{"compound": "Gd-substituted polar orthorhombic ZrO₂ with Gd on 6.25% of cation sites and 1.56% of the O sites vacant to compensate it", "system": "(111) film at +1% biaxial strain, one quasi-random Zr30Gd2O63 cell", "method": "r2SCAN+rVV10", "remark": "not checked against measurements", "average low-frequency dielectric constant at constant strain": 28.3, "film k value (static, out-of-plane, fixed strain)": 27.3, "⟨ε_∞⟩": 4.97, "clamped static relative permittivity along a (long axis)": 22.0, "ε_22^S (static)": 28.4, "polar-axis (c) static dielectric constant, strain-clamped": 34.5}
{"compound": "Σ25 (430)[001] symmetric tilt grain boundary in fcc Ag", "method": "PBEsol + Landauer transport", "remark": "the same calculation in r2SCAN missed its lab check", "specific resistance (resistance × area) [fΩ m²]": 0.0940, "electron reflection coefficient R (mean) [%]": 7.80, "Landauer G/A [×10¹⁵ S/m²]": 0.8295}
{"compound": "reaction (MeCp)* → cyclo[C(CH2)CHCHCHCH]* + H* on Al/Sc-terminated Al3Sc(111)", "method": "rev-vdW-DF2", "stretched C-H bond length in the TS geometry (bond breaking) [angstrom]": 1.65, "absolute value of the transition-state imaginary frequency, frozen slab [cm⁻¹]": 788, "q_Bader(ads) at the TS [e]": -1.35, "ZPVE correction to the forward barrier height [eV]": -0.19}
{"compound": "pristine Co(0001)", "system": "reaction Ru(tmm)(CO)3 → Ru(tmm)(CO)2* + CO* (Ru(tmm)(CO)3 = tricarbonyl(trimethylenemethane)ruthenium) at a full inhibitor layer of acetic acid (bound by AcOH → C2H3O2* + ½ H2; 6.8 per nm²), less one molecule per cell,, 1.47 nm² cell, gas at 10 Pa", "method": "transition-state theory on optB88-vdW//r2SCAN+rVV10", "remark": "not checked against measurements; a spectator ligand has slipped on or left its metal; from a constrained structure, not a true saddle; other bonds change too; the inhibitors move aside, over an unknown barrier; the product can fall back, so it assumes a further step that takes 1 s; the top may be a constrained point on the way into the layer; with estimated vibrations", "log10 of the net rate per site in s⁻¹ at 150 °C, ignoring competing reactions": -24.0, "log10 of the net rate per site in s⁻¹ at 250 °C, ignoring competing reactions": -22.4, "log10 of the net rate per site in s⁻¹ at 350 °C, ignoring competing reactions": -21.3}
{"compound": "Mo(NH)Cl₃* + H* → Mo(NH)Cl₂* + HCl* on the Mo/N-terminated β-Mo₂N(001) surface", "method": "rev-vdW-DF2", "remark": "this method puts whole depositions too far uphill; the program warned about an electronic state", "surface reaction energy ΔE, each adsorbate in its own cell [eV]": 2.18}
{"compound": "alpha-quartz SiO2", "space_group": "P3221", "system": "As on Si's site, charge 0, spin 1/2, about C2 symmetry, nucleus: O with 1 Si at 1.62 Å and 1 As at 1.82 Å, 1.82 Å from the atom with the most spin, mean of 2 alike", "method": "DD-PBE0 on HSE06 geometries", "remark": "this charge is never the stable one", "isotropic hyperfine parameter a for ¹⁷O [MHz]": -138, "anisotropic ¹⁷O hyperfine coupling constant b (A∥ = a + 2b) [MHz]": -40.7, "¹⁷O quadrupolar coupling constant C_Q [MHz]": -6.24, "Voronoi spin population of the atom [electrons]": 0.232}
{"compound": "anatase TiO2 with 2 Ga for Ti and 2 interstitial Li in 8 formula units", "system": "lowest arrangement found, stress-free, space group P-1, the ideal anatase cell's axes a ≤ b, single domain at 0 K and fixed strain", "method": "r2SCAN+rVV10 with PBEsol's Born charges and ε∞", "remark": "this method missed its lab check", "average static dielectric constant": 51.1, "zero-frequency relative permittivity along a": 81.1, "static κ along the b axis": 47.7, "total (ionic + electronic) dielectric constant in the c direction": 24.7}
{"compound": "ligand-exchange intermediate for NbCl₅(g) + BH₃(g) → NbHCl₄(g) + BH₂Cl(g)", "system": "singlet, with both the old and the new bonds", "method": "ωB97X-D3(BJ)", "entropy relative to the separated reactants at 298 K and 1 bar [J/(mol K)]": -142.4, "internuclear distance R(Nb–B) of the additional bond between the two reactant fragments [angstrom]": 2.71, "Mayer bond order of the extra niobium–boron bond connecting the two reactant fragments": 0.22, "Hirshfeld charge of the first reactant fragment [e]": 0.21}
{"compound": "wurtzite gallium(III) nitride", "space_group": "P6₃mc", "system": "V_N–V_Ga, charge +1, spin 1/2, about C1 symmetry, nucleus: N with 4 Ga at 1.95 Å, 2.98 Å from the atom with the most spin", "method": "hybrid DFT (HSE06)", "spin-up minus spin-down p occupation in the atom's PAW sphere [electrons]": 0.027}
{"compound": "the aqueous cleavage of the Zr-N bond of Zr(OH)3-NH2 (a cluster model of the oxidised surface of a nitride of Zr) by OH⁻", "system": "3 further explicit waters, etchant at 1 mol/L, hydrolysis", "method": "DLPNO-CCSD(T)/CBS//B3LYP-D4 plus ωB97M-V/SMD solvation", "remark": "this method missed its lab check; the metal has fewer neighbors than in many solids, so may react far more easily than its film; the metal may hold too few waters; ωB97M-V's barriers on metals are below measured ones", "activation free energy at 25 °C (largest rise from the reactants or any earlier minimum) [kJ mol⁻¹]": 44.0, "log10 of the Eyring rate constant per bond (s⁻¹) at 25 °C and 1 M etchant": 5.1}
{"compound": "sapphire (aluminium oxide)", "system": "V_Al–Si_Al, charge +1, spin 3/2, about C3 symmetry, nucleus: Al with 6 O at 1.80 to 2.07 Å, 1.94 Å from the atom with the most spin, mean of 3 alike", "method": "hybrid DFT (HSE06)", "remark": "the ground state is unsure; the isotropic part lacks core polarization", "smallest-magnitude principal value of the ²⁷Al hyperfine tensor [MHz]": -4.52, "intermediate-magnitude principal value of the ²⁷Al hyperfine tensor [MHz]": -5.83, "aluminum-27 A-tensor principal value with the largest magnitude [MHz]": -6.05}
{"compound": "(111)-oriented silicon in which every top surface atom carries one H atom", "system": "etch step (*Si)GeH(OH)2 → *Si(OH) + GeH(OH)(g) (GeH(OH) leaving), 1.15 nm² cell", "method": "transition-state theory on RPBE//r2SCAN+rVV10", "remark": "r2SCAN+rVV10 missed its lab check on barriers", "log₁₀[k(25 °C)/s⁻¹] for the barrier-crossing step": -6.5, "log₁₀[k(250 °C)/s⁻¹] for the barrier-crossing step": 1.7, "log₁₀[k(600 °C)/s⁻¹] for the barrier-crossing step": 6.0}
{"compound": "bare TiN(100)", "system": "reaction Ru(EtCp)2 → C14H17Ru* + H* (by C-H scission, on the surface's metal atoms; Ru(EtCp)2 = bis(ethylcyclopentadienyl)ruthenium) at a full inhibitor layer of 3-hexyne (bound by hexyne → C6H9* + ½ H2; 2.8 per nm²), less one molecule per cell,, 1.78 nm² cell", "method": "r2SCAN+rVV10", "remark": "its electronic state is in doubt", "C–H distance of the forming or breaking bond in the activated complex [angstrom]": 1.68, "H–Ti distance of the forming or breaking bond in the activated complex [angstrom]": 1.75, "C–Ti distance of the forming or breaking bond in the activated complex [angstrom]": 2.20}
{"compound": "cleavage of the Si–Si bond in the Si cluster model SiHF₂-SiH₃ by aqueous OH⁻", "system": "3 further explicit waters, etchant at 1 mol/L, associative path", "method": "LC-ωPBE-D3(BJ)/SMD//B3LYP-D4", "remark": "this method missed its lab check; the change with temperature is unreliable", "log10 of the Eyring rate constant per bond (s⁻¹) at 80 °C and 1 M etchant": 3.6}
{"compound": "amorphous InGaZnO_x (In/Ga/Zn molar ratio 4/2/3)", "system": "Zn atom (bonded to 5 O; 3.13 Å from the defect) at interstitial H (charge +1; as a hydroxyl; nearest metals Ga at 2.5 Å, In at 2.5 Å, In at 2.6 Å, Ga at 2.7 Å and In at 2.8 Å)", "method": "DFT (r2SCAN)", "remark": "such values missed their lab check; a learned potential made the glass", "⁶⁷Zn quadrupole coupling constant (C_Q) [MHz]": -18.2, "quadrupole asymmetry parameter η": 0.60}
{"compound": "amorphous Si₃N₄ surface with 4.3 NH₂ nm⁻² and 4.3 NH nm⁻²", "system": "bis(ethylcyclopentadienyl)ruthenium adsorbed on a full inhibitor layer of butyltrihydroxysilane (bound by Si(nBu)(OH)3 + NH2* → SiC4H11O3* + NH3; 3.4 per nm²), less one molecule per cell,, 1.16 nm² cell", "method": "HSE06-D3(BJ)//r2SCAN+rVV10", "remark": "not checked against measurements; one patch of a glass that a learned potential made; the reference layer relaxed to a lower form; the slab has a lower form", "energy of molecular adsorption, with negative values meaning bound [eV]": -1.29}
{"compound": "amorphous InGaZnO4 with 6.9 OH per nm²", "system": "Ta atom (in Cl3HOTa; bonded to O and 3 Cl, and to 2 O of the surface) of the adsorbed product of the step O-TaCl4* + H2O → O-TaCl3(OH)* + HCl (earlier: TaCl5 binds at O-H and loses Cl as HCl), coverage 0.86 per nm²", "method": "PBEsol ΔSCF on r2SCAN+rVV10 geometries", "remark": "its lab check passed, but had no case like this; one small patch, and a learned potential made the glass; the surface is metastable, as it has a lower form; its calibration, in a metal, may not carry over; the product may have lower forms; less sure, as electrons probably drifted into a level that the hole pulls down; less sure for a transition metal in a compound", "binding energy E_b of the tantalum 4f7/2 level with respect to the vacuum level of the surface without adsorbates (calibrated to one measured line) [eV]": 31.10}
{"compound": "isolated system of one neutral chlorine atom and one neutral cesium atom", "system": "lowest electronic state found, head-on collision, by centre-of-mass energy", "method": "scalar-relativistic MP2", "remark": "not checked against measurements", "apsis of the collision at 1 eV [angstrom]": 2.036, "apsis of the collision at 3 eV [angstrom]": 1.948, "apsis of the collision at 10 eV [angstrom]": 1.750, "apsis of the collision at 30 eV [angstrom]": 1.476, "apsis of the collision at 100 eV [angstrom]": 1.161, "apsis of the collision at 300 eV [angstrom]": 0.862}
{"compound": "gas-phase dissociative ionization e⁻ + NbMe → Nb + CH3⁺ + 2 e⁻", "method": "B2GP-PLYP-D3(BJ)//ωB97X-D3(BJ)", "remark": "not checked against measurements", "thermochemical threshold at 0 K [eV]": 12.33}
{"compound": "reactant complex of the gas-phase ligand exchange TiCpCl3 + BH3 → TiHCpCl2 + BH2Cl", "system": "singlet", "method": "ωB97X-D3(BJ)", "B-Cl bond distance (bond that forms during the reaction) [angstrom]": 2.21, "MBO of the B–Cl bond that forms in the reaction": 0.43}
{"compound": "CH₃CHCH* on Al-terminated θ-CuAl₂(001)", "method": "rev-vdW-DF2", "remark": "this method missed its lab check", "E_f (vs. CH₄(g), H₂(g)) [eV]": 1.89}
{"compound": "m-hafnium dioxide", "system": "Rhᵢ defect, net spin 0 μB at charge +1 and 1 μB at charge 0", "method": "DFT (r2SCAN)", "remark": "one charge is never the lowest (negative U); such values missed their lab check", "reorganization energy in charge state +1, from the optimized geometry of charge state 0 [eV]": 1.58, "S_HR in charge state +1, from the geometry of charge state 0": 66, "effective phonon energy ħΩ in charge state +1, along the +1/0 configuration coordinate [meV]": 21, "effective phonon energy ħΩ in charge state 0, along the +1/0 configuration coordinate [meV]": 20}
{"compound": "the reaction SiClI* → SiI* + Cl* on Si-terminated TaSi2(10-12)", "method": "optB88-vdW//rev-vdW-DF2", "remark": "not checked against measurements", "surface reaction energy ΔE, each adsorbate in its own cell [eV]": -0.70}
{"compound": "amorphous InGaZnO_x (In/Ga/Zn molar ratio 1/2/1)", "system": "In atom (with a share of the trapped electrons; neighbours O at 2.14, 2.21, 2.33 and 2.42 Å; nearest metal Zn at 2.57 Å; 2.78 Å from the defect) at interstitial H (charge -1; as a hydroxyl; nearest metals Ga at 2.5 Å, Ga at 2.6 Å, Zn at 2.6 Å, In at 2.8 Å and Ga at 2.8 Å)", "method": "LAK ΔSCF on r2SCAN geometries", "remark": "not checked against measurements; a learned potential made the glass; it may ionize in a larger cell; metals trap two of the electrons, and in HSE06 such forms are almost never as stable as charge +1; without the cell's charged background, about 0.2 eV higher per unit of positive charge", "ΔE_B(In 3d) with respect to the pristine-film In average [eV]": -0.84}